PBE0-D3(BJ)//ωB97X-D3(BJ) gives the gas-phase protolysis WHCp2F + HF → WCp2F2 + H2 (remark: the same calculation in ωB97M-V missed its lab check on activation energies; DFT didn't confirm the whole path; part of the path wasn't followed, so the barrier may be higher) a H(TS) − ΣH(isolated reactants) at 298 K for the singlet path of 148.2 kJ/mol.

PBE0-D3(BJ)//ωB97X-D3(BJ) gives the gas-phase reaction RhF6 + HCOOH → Rh(HCOO)F5 + HF (remark: the same calculation in ωB97M-V missed its lab check on activation energies) an enthalpy of TS 2 of 3 at 298 K relative to the separated reactants, quartet surface of 71.9 kJ/mol.

PBEsol on r²SCAN geometries predicts that Pt on Al's site in Ni2Al3 (P-3m1) (the lowest of the inequivalent sites) (remark: not checked against measurements) has a solution energy of Pt relative to bulk Pt and bulk Al of 0.49 eV.

RPBE//rev-vdW-DF2 gives CO2* → CO* + O* on Ru(10-15) at a CO precoverage of 8.9 nm⁻² (periodic surface cell of 1.35 square nanometres) (remark: the layer rearranges into a higher form than its reference, and a lower one may exist; the search may have missed a lower arrangement of the layer) a reverse activation barrier from the separately adsorbed products of 0.91 eV and a transition-state destabilisation relative to the clean surface, both energies referenced to the gas (positive = less stable) of 1.35 eV.

CCSD(T)//ωB97X-D3(BJ) gives the gas-phase dissociative electron attachment e⁻ + SnCl2(NEtMe) → SnCl(NEtMe)⁻ + Cl (remark: not checked against measurements) a thermodynamic threshold energy at 0 K of 1.26 eV.

LDA on r²SCAN+rVV10 geometries gives tetragonal (P4mm) PbZr0.5Ti0.5O3(001) sandwiched between short-circuited Pd(001) electrodes (N = 17 cation layers, PbO terminating layer, chemically ordered alloy, fcc Pd in-plane strained to the film, one domain) (remark: not checked against measurements; an interface reacted) a through-thickness electric field in the film (positive along P, negative against it) of 0.6 MV/cm.

r²SCAN ΔSCF on r²SCAN+rVV10 geometries predicts that a C atom (in a molecule with no bond to the surface; bonded to 3 H and Pt; one of 3 alike) of intact adsorbed Pt(MeCp)Me3 on hydroxylated α-Al2O3(0001) (15.3 bridging OH/nm²) (at a coverage of 0.73/nm²) (remark: its lab check passed, but had no case like this) has a BE(C 1s) relative to E_vac of the surface prior to adsorption (single-line experimental calibration) of 288.62 eV.

RPBE//rev-vdW-DF2 gives the Si-terminated HfSi(210) slab with HfF3 adsorbed (bulk axes b < c < a) (remark: the same calculation in rev-vdW-DF2 missed its lab check) an adsorption energy (negative values indicate binding) of -2.37 eV and a formation energy referenced to solid Hf and gas-phase HF and H2 of -5.77 eV.

r²SCAN with HSE06 band edges predicts that Ta on Zr's site in ZrSiO4 (I41/amd) (remark: this method missed its lab check on levels) has a ZPL energy for hole capture by the 0 charge state of 4.82 eV, a Franck-Condon shift d_FC for capture of a hole by a center of charge 0 of 0.89 eV, a mean energy of the phonons coupled to hole capture by a centre of charge 0 of 96 meV, a lower limit on the Huang–Rhys factor for hole capture by a center of charge 0 of 9.2, a classical hole capture barrier (q = 0) of 4.37 eV and a 300 K emission peak width (FWHM) for capture of a VBM hole by the 0 charge state of 0.70 eV.

CCSD(T) with measured sublimation enthalpies predicts that the reaction Ni(tmeda)Cl2(g) + CH3CH2OH(g) → Ni(s) + tmeda(g) + CH3CHO(g) + 2 HCl(g) (tmeda: tetramethylethylenediamine) has a ΔH_rxn(298 K) of 2.22 eV.

harmonic transition-state theory on optB88-vdW//rev-vdW-DF2 predicts that the reaction CH3CH(CH3)OH* → CH3C(CH3)OH* + H* on Ir(111) precovered with 7.8 CO per nm² (1.03 nm² cell) (remark: the same calculation in rev-vdW-DF2 missed its lab check on clean surfaces' barriers; the layer rearranges into a higher form than its reference, and a lower one may exist; the barrier may be too high, as the path starts above the reactants' lowest state; the barrier may be too low, as DFT didn't follow the whole path; may be too fast, as any rise to the separated fragments isn't counted) has a log10(k_1/s⁻¹), forward step, T = 200 °C of 6.6, a log10(k_1/s⁻¹), forward step, T = 300 °C of 7.8 and a log10(k_1/s⁻¹), forward step, T = 400 °C of 8.6.

DD-PBE0 on HSE06 geometries gives In on Hf's site next to S on O's site in monoclinic HfO2 (P21/c) (charge 0, spin 1/2, on the O site with 3 Hf at a mean 2.08 Å, about C1 symmetry, nucleus: S with 1 In at 2.36 Å, 2 O at 2.36 to 2.62 Å and 3 Hf at 2.46 to 2.84 Å, part of the defect and with the most spin) (remark: this charge is never the stable one) a quadrupole coupling constant (QCC) eQV_zz/h for sulfur-33 of -28.8 MHz and a Voronoi spin population of the atom of 0.472 electrons.

HSE06 on r²SCAN+rVV10 geometries gives rock salt-type AlN:Be,Zr (8.33% Be, 8.33% Zr, relative to all cations) (fully relaxed, single Al40Be4Zr4N48 SQS) (remark: the same calculation in r2SCAN+rVV10 missed its lab check) an E − E_wz of 263.3 meV per formula unit.

GGA-PBEsol gives nickel atoms randomly occupying cobalt lattice sites in CoSi2 (Fm-3m, #225) (c = 25.1/100 per lattice site, or 75% relative to Co sites only) a mass per unit volume of 4.97 g/cc and a relative volume difference from the pristine crystal with the same number of sites (uncertain by 0.5 percentage points or more) of 2.3 %.

HISS predicts that a vacant O site with 2 of the surrounding O atoms replaced by 2 N near the SiO2/InGaZnO4 interface (both amorphous, model 2) (at a depth of 1.3 Å in amorphous InGaZnO4 from interface 2) (remark: one site in one model; a metastable level in HSE06; a nearby site is lower; a lower state of another sort isn't counted; the defect moves or rebonds away from this site; includes a wider rearrangement of the stack; an unsure charge correction; a broken-symmetry spin state; the same calculation in HSE06 missed its lab check) has a (+5/+4) charge transition level above the VBM of amorphous InGaZnO4 of 2.52 eV and a (+4/+3) charge transition level above the VBM of amorphous InGaZnO4 of 2.34 eV.

LAK on r²SCAN geometries gives an O atom (bonded to 1 In and 3 Zn; 2.82 Å from the defect) at interstitial H (charge -1; as H on metal; nearest metals Zn at 1.7 Å, In at 1.8 Å, Zn at 2.7 Å, Zn at 2.8 Å and Zn at 3.0 Å) in amorphous In-Ga-Zn oxide (In:Ga:Zn = 2:1:3) (remark: such values missed their lab check; a learned potential made the glass; usually not the lowest form at this charge; includes a lasting rearrangement of the glass) a ¹⁷O quadrupolar coupling constant C_Q of -3.02 MHz.